surface reaction Ir(CH2CHCH2)2(ads) + O(ads) → Ir(CH2CHCH2)(CH2CCH2)(ads) + OH(ads) on Ir(111) by harmonic transition-state theory on RPBE//rev-vdW-DF2 (remark: the barrier may be far too high, as the path may not begin at the reactant's lowest pose) → log10 of the forward rate constant in site⁻¹ s⁻¹ at 200 °C and unit coverages -0.5, log10 of the forward rate constant in site⁻¹ s⁻¹ at 300 °C and unit coverages 1.9, log10 of the forward rate constant in site⁻¹ s⁻¹ at 400 °C and unit coverages 3.6, log10 kb (s⁻¹ per site, unit coverages) at 300 °C 1.1
W [Im-3m], Ir on W's site at the 1/2⟨111⟩ edge dislocation, Burgers vector 1/2⟨111⟩, line along ⟨112⟩, glide plane (110), one defect per 7.7 Å of line by r2SCAN on PBEsol geometries (remark: this method missed its lab check) → defect–dislocation binding energy, positive for attraction 1.62 eV
bare (100)-oriented silicon surface with asymmetric dimers in a primitive (2×2) pattern, O atom (bonded to C and Si, and to Si of the surface) of intact adsorbed Si(OEt)4, adsorbate coverage of 0.85 per nm² by r2SCAN+rVV10 (remark: at best metastable, as a reacted form is lower) → length of the O–C bond 1.50 Å, length of the O–Si bond 1.72 Å, O–Si(surf) bond length 1.87 Å, height h above the top non-H atom of the adsorbate-free slab 1.3 Å
InP(110) slab, initially bare, with H surface coverage of 4.1 atoms per square nanometre, reaction 1/2 H2(g) → H(surface), 1.47 nm² slab cell by r2SCAN+rVV10 (remark: this method missed its lab check on metals) → coverage-averaged reaction energy, 0 → this coverage -0.21 eV, average ΔE of reaction over the coverage range from 2.7 per nm² to the present coverage -0.28 eV